{"formula": "N2O on m-HfO2(-111) bearing 2.3 singly coordinated OH, 2.3 bridging OH and 2.3 molecular H2O per nm²", "case": "non-dissociative adsorption, θ = 0.76 nm⁻²", "xc": "r2SCAN+rVV10", "shortest adsorbate–surface O–Hf distance [Å]": 2.59, "largest N-O bond length change upon adsorption [Å]": 0.014, "largest change in nitrogen-nitrogen bond length on adsorption [Å]": -0.008}
{"formula": "InP (F-43m) at 6.25% Si occupancy of the P site (1.2×10²¹ Si atoms per cm³)", "case": "neutral dopants in a periodic supercell, lattice constants fixed at the undoped r2SCAN+rVV10 values, without SOC", "xc": "TASK on r2SCAN geometries", "remark": "not checked against measurements", "hole–dopant coupling strength (RMS matrix element × cell volume, Δk = 0.76 Å⁻¹, 0.25 eV from the VBM) [eV Å³]": 140}
{"formula": "molybdenum (111) surface with adsorbed CO", "case": "A = 1.2 nm²", "xc": "rev-vdW-DF2", "remark": "lies above a mixture of thinner and denser layers in rev-vdW-DF2", "average adsorption energy per adsorbate at a coverage of 17.5 nm⁻² (negative if bound) [eV]": -1.12}
{"formula": "magnesium-doped HfO2, monoclinic P21/c polymorph, 3.12% cation-site substitution, 1.56% of O sites vacant as compensation", "case": "0 GPa, Hf31MgO63 quasirandom supercell, single configuration", "xc": "r2SCAN+rVV10", "mean BEC of Mg [e]": 2.26, "mean BEC of Hf [e]": 5.10, "mean BEC of O [e]": -2.55}
{"formula": "non-crystalline Al2O3 with 7.2 surface OH groups per square nanometer", "case": "reaction O-H* + SiMe(NMe2)3 → O-SiMe(NMe2)2* + HNMe2 (SiMe(NMe2)3 = tris(dimethylamino)(methyl)silane), surface cell area 1.11 nm², p = 10 Pa", "xc": "transition-state theory on r2SCAN+rVV10", "remark": "this method missed its lab check on sticking probabilities; a higher saddle may lie on the way; one patch of a glass that a learned potential made; the slab has a lower form", "log10(net TOF / s⁻¹) at 150 °C, without competing reactions": -2.2, "log10(net TOF / s⁻¹) at 250 °C, without competing reactions": -2.8, "log10(net TOF / s⁻¹) at 350 °C, without competing reactions": -3.3, "log10(net TOF / s⁻¹) at 450 °C, without competing reactions": -3.6}
{"formula": "RuAl(110) (clean surface)", "case": "surface Ru atom (bonded to 6 Al and 4 Ru, and to 3 C and Ru of the adsorbate; 0.4 Å above the adsorbate-free surface's top heavy atom) beside intact adsorbed Ru(EtCp)2, θ = 1.00 nm⁻²", "xc": "r2SCAN+rVV10", "remark": "partly dissociated, with a bond stretched by over 18%; at best metastable, as a reacted form is lower", "minimum Ru–Al bond length [Å]": 2.60, "longest Ru-Al bond distance [Å]": 2.87, "minimum Ru–Ru bond length [Å]": 2.95, "maximum Ru–Ru bond length [Å]": 3.27, "shortest surface–adsorbate Ru–C distance [Å]": 2.14, "longest surface–adsorbate Ru–C bond [Å]": 2.35}
{"formula": "dried a-SiO2 slab with a free OH coverage of 1.4 nm⁻² and strained Si exposed at the surface", "case": "O atom (bonded to 2 H, and to Si of the surface; donating an H bond to O) of intact adsorbed H2O, θ = 0.69 nm⁻²", "xc": "r2SCAN+rVV10", "remark": "one small patch, and a learned potential made the glass; the surface is metastable, as it has a lower form; at best metastable, as a reacted form is lower", "minimum O–H bond length [Å]": 0.97, "longest O-H bond distance [Å]": 1.01, "length of the O-Si bond to the substrate [Å]": 1.81, "H-to-acceptor separation in the H bond donated to oxygen [Å]": 1.65, "vertical position with respect to the top non-H surface atom prior to adsorption [Å]": 0.2}
{"formula": "gadolinium-doped HfO2, monoclinic P21/c polymorph, 6.25% cation-site substitution, 1.56% of O sites vacant as compensation", "case": "lattice-matched to the polar phase's (001) plane under 0% biaxial strain, own minimum-energy orientation, cation disorder from a single Hf30Gd2O63 SQS", "xc": "r2SCAN+rVV10", "mean BEC of Gd [e]": 3.93, "mean BEC of Hf [e]": 5.10, "mean BEC of O [e]": -2.56}
{"formula": "appearance of H⁺ from gaseous InHF under electron impact (co-products: InF + 2 e⁻)", "xc": "PBE0-D3(BJ)//ωB97X-D3(BJ)", "remark": "not checked against measurements", "reaction threshold energy from thermochemistry at 0 K [eV]": 14.34}
{"formula": "amorphous In-Ga-Zn oxide (In:Ga:Zn = 1:3:2)", "case": "In atom (neighbours O at 2.04, 2.07, 2.11, 2.15 and 2.34 Å; nearest metal Ga at 3.25 Å; 5.06 Å from the defect) at an O vacancy (charge +1; the missing O was bonded to 1 In and 2 Zn; nearest metals In at 2.0 Å, Zn at 2.0 Å, Zn at 2.5 Å, In at 3.4 Å and In at 3.4 Å)", "xc": "LAK on r2SCAN geometries", "remark": "a learned potential made the glass; this form is never the stable one in HSE06", "s contribution to the local spin moment in the PAW sphere [electrons]": 0.001, "p-projected spin density integrated over the atomic PAW sphere [electrons]": 0.000, "atomic d spin population ρd within the PAW radius [electrons]": 0.000}
{"formula": "dissociation step *O2 → 2 *O on the (110) facet of NiAl terminated by both Al and Ni", "xc": "harmonic transition-state theory on RPBE//rev-vdW-DF2", "remark": "it probably has a faster way to split; no saddle, as the path falls straight to the products; a reactant or product has no intact minimum", "log10 of the reverse rate constant in s⁻¹ at 300 °C, per site at unit coverages": -24.9}
{"formula": "amorphous In-Ga-Zn-O (In:Ga:Zn = 2:1:1)", "case": "O atom (bonded to 2 In, 1 Ga and 1 Zn at 1.80 to 2.53 Å), quenched, defect-free, sample ID 4", "xc": "r2SCAN", "remark": "such values missed their lab check; a learned potential made the glass", "¹⁷O quadrupolar coupling constant C_Q [MHz]": 4.24, "EFG tensor asymmetry": 0.67}
{"formula": "P6_3mc AlN", "case": "stress-free, uniform polarization reversal through the layered hexagonal structure", "xc": "LDA", "spontaneous polarisation along c, taken as half the switched charge [μC/cm2]": 136.0}
{"formula": "(2×1)-reconstructed Si(100) surface with each dimer atom capped by a single H", "case": "etch step (*Si)2(*SiH)SiF + HF(g) + H2O(g) → (*Si)(*SiH)SiF2 + *SiH + H2O(g) (HF breaking the Si-Si back bond, with H2O as the proton's relay; biaxially strained by -2%), in-plane cell area of 1.14 nm²", "xc": "HSE06-D3(BJ)//r2SCAN+rVV10", "remark": "r2SCAN+rVV10 missed its lab check on barriers; a higher saddle may lie on the way; the saddle covers only a later part of the step", "intrinsic activation barrier (referenced to the adsorbed reactants) [eV]": 1.43, "transition-state energy relative to the separated reactants [eV]": 0.65}
{"formula": "O at the Σ3 (111)[1-10] symmetric tilt grain boundary in bcc W", "case": "interstitial, 2.87 solute atoms/nm²", "xc": "PBEsol with spin–orbit coupling + Landauer transport", "remark": "the same calculation in r2SCAN missed its lab check on pure metals' clean boundaries; the functionals differ widely on the added resistance; may not be converged", "segregation-induced change in GB specific resistance [fΩ m²]": -0.090, "area-normalized resistance [fΩ m²]": 1.36, "mean probability of electron backscattering at the interface [%]": 51.8, "area-normalized Landauer conductance [×10¹⁵ S/m²]": 0.3817}
{"formula": "a-Al2O3/1L-WSe2 heterostructure", "case": "O atom (bonded to 2 H at 0.96 to 1.01 Å and 1 Al at 1.91 Å; 0.9 Å into the amorphous Al2O3 from the interface) in a stack", "xc": "PBEsol ΔSCF on HSE06+D3(BJ) geometries", "remark": "atoms' shifts narrowly missed their lab check; one small model of the interface", "O 1s CLS vs. mean BE inside a-Al2O3 [eV]": 1.98, "ΔEB(O 1s, initial state) relative to the amorphous Al2O3 interior mean [eV]": 1.64, "final-state (relaxation) component of the O 1s chemical shift referenced to the mean peak position inside the amorphous Al2O3 [eV]": 0.34}
{"formula": "amorphous InGaZnO4", "case": "H atom (neighbours Zn at 1.71 Å (which has 3 O), In at 1.89 Å (4 O); nearest O at 2.59 and 2.71 Å) at interstitial H (charge -1; as H on metal; nearest metals Zn at 1.7 Å, In at 1.9 Å, Zn at 2.7 Å, In at 2.9 Å and Ga at 3.3 Å)", "xc": "r2SCAN", "remark": "such values missed their lab check, which had only other elements; a learned potential made the glass; usually not the lowest form at this charge; includes a lasting rearrangement of the glass", "²H quadrupole coupling C_Q (eQV_zz/h) [MHz]": 0.069, "EFG tensor asymmetry": 0.10}
{"formula": "gaseous PbI2", "case": "name: lead diiodide", "xc": "CCSD(T)//ωB97X-D3(BJ)", "remark": "not checked against measurements; probably a little low, as the bonds to iodine come out too short", "electron affinity (vertical) [eV]": 1.68, "anion vertical detachment energy [eV]": 1.97}
{"formula": "aqueous-phase reaction of NH2O⁻ with SiH2(SiH3)-SiH3 (Si cluster model) that breaks the Si-Si bond", "case": "3 additional explicit water molecules, 1 M etchant, associative mechanism", "xc": "PBE0-D3(BJ)/SMD//B3LYP-D4", "remark": "this method missed its lab check", "Gibbs free energy barrier at 25 °C (largest rise from the reactants or any preceding minimum) [kJ/mol]": 73.4, "log₁₀(k_TST/s⁻¹) per bond (25 °C, [etchant] = 1 M)": -0.1}
{"formula": "hydroxylated m-ZrO2(-111) with 4.5 bridging OH/nm²", "case": "bis(ethylcyclopentadienyl)ruthenium adsorbed on a full inhibitor layer of butanethiol (bound by BuSH + OH* → C4H9S* + H2O; 3.0 per nm²), less one molecule per cell,, supercell area of 1.33 nm²", "xc": "transition-state theory on ωB97M-V//r2SCAN+rVV10", "remark": "not checked against measurements; with estimated vibrations", "Arrhenius desorption activation energy of the intact molecule at 250 °C [eV]": 1.13, "log10 of the rate constant for non-dissociative desorption in s⁻¹ at 150 °C": 4.7, "log10 of the rate constant for non-dissociative desorption in s⁻¹ at 250 °C": 7.3, "log10 of the rate constant for non-dissociative desorption in s⁻¹ at 350 °C": 9.1}
{"formula": "In-substituted Al3Ta(110) (Al-terminated, one Al → In, site depth 1.1 Å)", "xc": "rev-vdW-DF2", "remark": "this method missed its lab check on pure metals", "formation energy of substitutional In at the Al site relative to InH3(g) − 3/2 H2(g) and Al(s) [eV]": -1.31, "energy of segregation from the corresponding site 4.0 Å deep to this site (negative if favorable) [eV]": -0.45}
{"formula": "gas-phase dissociative electron attachment e⁻ + SbEt3 → SbEt2 + C2H5⁻", "xc": "B2GP-PLYP-D3(BJ)//ωB97X-D3(BJ)", "remark": "not checked against measurements", "reaction threshold energy from thermochemistry at 0 K [eV]": 2.67}
{"formula": "freestanding (111)-oriented monoclinic Hf0.5Zr0.5O2 (P21/c) thin film with a thickness of 5 cation layers", "case": "Hf and Zr occupying alternate planes, 1×2 surface unit cell, adsorbate-free", "xc": "r2SCAN+rVV10", "remark": "not checked against measurements", "ECoN in cation layer 1 from the surface (mean of both sides)": 5.55, "ECoN in cation layer 2 from the surface (mean of both sides)": 6.7, "ECoN in cation layer 3 from the surface (mean of both sides)": 6.7}
{"formula": "isolated Zn⁰–Rh⁰ atom pair", "case": "putative electronic ground state", "xc": "scalar-relativistic r2SCAN", "highest occupied orbital eigenvalue εH at 0.3 Å [eV]": -4.75, "highest occupied orbital eigenvalue εH at 0.35 Å [eV]": -4.65, "highest occupied orbital eigenvalue εH at 0.4 Å [eV]": -5.76, "highest occupied orbital eigenvalue εH at 0.45 Å [eV]": -4.88, "highest occupied orbital eigenvalue εH at 0.5 Å [eV]": -4.70, "highest occupied orbital eigenvalue εH at 0.6 Å [eV]": -4.70}
{"formula": "Ta", "sg": "Im-3m", "case": "randomly placed interstitial C atoms, 6.0 per 100 lattice sites, atoms at rest, averaged over directions", "xc": "LDA + Kubo-Greenwood on PBEsol geometries", "remark": "not checked against measurements", "residual resistivity ρ0 [uOhm cm]": 29.2, "residual resistivity per unit defect concentration [μΩ cm per % of sites]": 4.9}
{"formula": "solid In(C7H9O2)3 (C7H9O2 has SMILES CC(=O)C1=C([O-])CCC1)", "case": "hypothetical molecular crystal isostructural with its aluminum counterpart, space group P21/c, 4 formula units per primitive cell", "xc": "PBE0-D4//rev-vdW-DF2", "remark": "the same calculation in rev-vdW-DF2 missed its lab check on differences between like compounds", "electronic sublimation energy (no vibrational corrections) [kJ/mol]": 168.2, "sublimation enthalpy at 298 K from the static energy with a −2RT correction [kJ/mol]": 163.2, "D4 contribution to ΔE_sub (static) [kJ/mol]": 174.6}
{"formula": "the reaction Ir(CH2CHCH2)2* → Ir(CH2CHCH2)(CH2CHCH)* + H* on Ir(111)", "xc": "harmonic transition-state theory on rev-vdW-DF2", "remark": "this method missed its lab check on barriers; the barrier may be far too high, as the path may not begin at the reactant's lowest pose", "log10 k_fwd (s⁻¹) at 200 °C": 7.1, "log10 k_fwd (s⁻¹) at 300 °C": 8.2, "log10 k_fwd (s⁻¹) at 400 °C": 8.9, "log10 of the reverse rate constant in s⁻¹ at 300 °C, per site at unit coverages": 4.3}
{"formula": "Si-H cleavage by NH2O⁻(aq) in SiH(SiH3)2-H (cluster model for Si)", "case": "3 additional explicit water molecules, 1 M etchant, associative mechanism", "xc": "ωB97M-V/SMD//B3LYP-D4", "remark": "this method missed its lab check; the change with temperature is unreliable", "Gibbs free energy barrier at 80 °C (largest rise from the reactants or any preceding minimum) [kJ/mol]": 80.8, "log₁₀(k_TST/s⁻¹) per bond (80 °C, [etchant] = 1 M)": 0.9}
{"formula": "gas-phase ion-pair formation e⁻ + CH3C≡CH → C2H⁻ + CH3⁺ + e⁻", "case": "parent molecule: propyne", "xc": "CCSD(T)//ωB97X-D3(BJ)", "remark": "not checked against measurements", "reaction threshold energy from thermochemistry at 0 K [eV]": 12.20}
{"formula": "Ga-doped wurtzite AlN with Ga on 8.33% of cation sites", "case": "0 GPa, Al44Ga4N48 quasirandom supercell, single configuration", "xc": "r2SCAN+rVV10", "mean basal-plane Born effective charge of Al (⊥ c) [e]": 2.54, "mean Z*zz of Al (z ∥ c) [e]": 2.69, "mean basal-plane Born effective charge of Ga (⊥ c) [e]": 2.53, "mean Z*zz of Ga (z ∥ c) [e]": 2.68, "mean basal-plane Born effective charge of N (⊥ c) [e]": -2.54, "mean Z*zz of N (z ∥ c) [e]": -2.69}
{"formula": "NiF* on Ni/Si-terminated NiSi(111)", "xc": "RPBE//rev-vdW-DF2", "remark": "the same calculation in rev-vdW-DF2 missed its lab check; a bond is so stretched that an adsorbate may be little more than its pieces; some starts fell apart, so it may be short-lived", "energy of formation from Ni(s), HF(g) and H2(g) [eV]": -1.12}
{"formula": "aqueous conversion of [Sb(HPO4)(OH)2(H2O)]⁻ (seesaw, singlet, ligand bound by 1 phosphoryl O, protonated at phosphoryl O) to [Sb(HPO4)(OH)2]⁻ (trigonal pyramidal, singlet, ligand bound by 1 phosphoryl O, protonated at phosphoryl O)", "case": "balanced by liquid water; ligand, in any protonation state: phosphate", "xc": "LC-ωPBE-D3(BJ)/SMD//B3LYP-D4 with no outer waters", "remark": "not checked against measurements", "standard Gibbs free energy change at 25 °C [kJ/mol]": -8.6}